compound	space group	method	remark	formation enthalpy [eV per atom]
monoclinic Ba2SnGeO6	P21, monoclinic	SevenNet-0+D3(BJ) (machine-learned potential)	-	-2.30
monoclinic Al4B2As3Sb3	Cm, monoclinic	HSE	doubtful: it includes the strain energy of another functional's geometry	-0.12
monoclinic K2HgCl4	C2/m, monoclinic	GGA-PBEsol	-	-1.41
monoclinic Sc4Ni6SnGe3	Pm, monoclinic	MACE-MPA-0 (machine-learned potential)	-	-0.63
SrMg2Pt	R3m	DFT-LDA	doubtful: it includes the strain energy of another functional's geometry	-0.48
PdAuAg	C2	r²SCAN	-	-0.12
MoPd2	Cmcm	r²SCAN	-	-0.09
monoclinic Hf3Sn5B4N4	Cm, monoclinic	GGA-PBEsol	-	-0.21
rhombohedral Ga3Al4N7	R-3m, rhombohedral	r²SCAN+D3(BJ)-ATM	-	-0.95
tetragonal Mg3Si2	P43212, tetragonal	r²SCAN	-	-0.01
monoclinic AgInGa4Te8	C2, monoclinic	PET-MAD-S 1.6 (machine-learned potential)	-	-0.42
tetragonal Pt8Te	I4/mmm, tetragonal	r²SCAN+SOC	doubtful: it includes the strain energy of another functional's geometry	0.07
MoP	I41md	PET-MAD-S 1.6 (machine-learned potential)	-	-0.66
orthorhombic CdZn2STe2	Imm2, orthorhombic	HSE	-	-0.66
tetragonal RhNiP	P4/nmm, tetragonal	GGA-PBEsol	-	-0.74
monoclinic PbGeSe3	P2/m, monoclinic	SCAN+rVV10	doubtful: it includes the strain energy of another functional's geometry	-0.18
Mg2PdAu8	C2/m	mBEEF	doubtful: it includes the strain energy of another functional's geometry	-0.41
cubic KRbLiHgF6	F-43m, cubic	r²SCAN	-	-2.37
monoclinic PtPd3Se8	C2/m, monoclinic	OFR2	doubtful: it includes the strain energy of another functional's geometry	-0.37
Ga2Mg5Bi	I4/mmm	GGA-PBEsol	-	-0.10
triclinic InGaAl4P6	P1, triclinic	GGA-PBEsol	-	-0.48
rhombohedral NiCu2Al	R3m, rhombohedral	N12	doubtful: it includes the strain energy of another functional's geometry	-0.11
orthorhombic Ga3Al2B3P8	P222, orthorhombic	GGA-PBEsol	-	-0.26
Mn3Ge	Pm-3m	GGA-PBEsol	-	-0.07